Simulation summary

| Crystal | Space group | Functional | Result | lab value |
|---|---|---|---|---|
| WOCl$_{3}$ | #136 | r2SCAN+U+rVV10 | avg. spin mag. moment per W (own + induced) 1 μ_B | - |
| K2NaAs2 | C2/c | r2SCAN+rVV10 | As–As nearest-neighbor distance 2.40 Å; d$_{NN}$(Na–As) 3.02 Å; d$_{NN}$(K–As) 3.36 Å | - |
| NiHf$_{6}$Te$_{2}$ | #189 | DFT-r2SCAN | CIELAB lightness L* 75; color coordinate a* 1; b* (CIELAB color) 3; CIE 1976 a,b chroma 3 | - |
| SnGeO4 | Cmmm | DFT-HSE06 | calculated smallest valence-to-conduction band separation at the same k-point 2.97 eV; calculated E$_{g}$^SOC 2.97 eV; calculated lowest direct bandgap including spin-orbit interaction 2.97 eV | - |
| NaAlO2 | P41212 | r2SCAN shifted to the HSE06 gap | static index of refraction (electronic only) 1.55; ε$_{∞}$ 2.39; n(589 nm) 1.56; birefringence in the long-wavelength limit 0.006; optical birefringence at 589 nm 0.007; Abbe number V$_{d}$ 57 | NaAlO2 (Pna21): refractive index = 1.566 (at 589 nm) |
| Sr2Pt4Ge3Si | P-4m2 | DFT-r2SCAN | average QTAIM charge of Sr 1.42 e; average QTAIM charge of Pt -1.14 e; average QTAIM charge of Ge 0.33 e; average QTAIM charge of Si 0.70 e | - |
| Cs3KI4 | Cmmm | r2SCAN+rVV10 | average volume per atom 53.2 Å^3/atom | - |
| Zn$_{5}$Rb$_{2}$Sb$_{4}$ | #63 | r2SCAN+rVV10 | d$_{NN}$(Zn–Sb) 2.64 Å; d$_{NN}$(Rb–Zn) 3.60 Å | - |